[r2SCAN meta-GGA] SrPdIrGe₂ (I-4m2, tetragonal): formation energy = -0.68 eV per atom
[DFT-LDA] K₂ZnO₂ (I4/mmm, tetragonal): formation energy = -1.53 eV per atom
[r2SCAN+D3(BJ)-ATM] NbNS (P2₁/c, monoclinic): formation energy = -0.98 eV per atom
[r2SCAN meta-GGA] Li₂Ag₂TiSe₄ (C222, orthorhombic): formation energy = -0.83 eV per atom
[DFT-LDA] BaZn (R-3m, rhombohedral) (remark: doubtful: it includes the strain energy of another functional's geometry): formation energy = -0.12 eV per atom
[r2SCAN+SOC] CdHg₃S₃Te (Pmn2₁, orthorhombic): formation energy = -0.36 eV per atom
[MACE-MPA-0 (machine-learned potential)] KBe₄Sb₃ (P4/mmm, tetragonal): formation energy = 0.07 eV per atom
[BLYP] zinc molybdate (I4₁/a, tetragonal) (remark: doubtful: it includes the strain energy of another functional's geometry): formation energy = -1.83 eV per atom [experiment: ZnMoO4 (P-1): formation enthalpy = -1139.7 kJ/mol]
[HSE06 hybrid DFT] Ir2SnPb3 (Pn-3m): formation energy = -0.01 eV per atom
[HSE06 hybrid DFT] Ba₁₀LaMg (I4/mmm, tetragonal) (remark: doubtful: it relaxed to a cell whose proportions differ from the given one's by over 8%): formation energy = 0.07 eV per atom
[r2SCAN meta-GGA] Au₂AgPdIn₂ (P-4m2, tetragonal): formation energy = -0.17 eV per atom
[DFT (PBEsol)] tungsten monosulfide (P-6m2, hexagonal): formation energy = 0.02 eV per atom
[BEEF-vdW] InBiCl₆ (P312, trigonal): formation energy = -1.19 eV per atom
[MACE-MPA-0 (machine-learned potential)] TaMnRh₂ (P4/mmm, tetragonal): formation energy = -0.48 eV per atom
[r2SCAN+rVV10+SOC] Sc₂Zn₂Sn (Cmmm, orthorhombic): formation energy = -0.53 eV per atom
[DFT-LDA] PbGe₅Si₂ (Pmm2, orthorhombic) (remark: doubtful: it includes the strain energy of another functional's geometry): formation energy = 0.12 eV per atom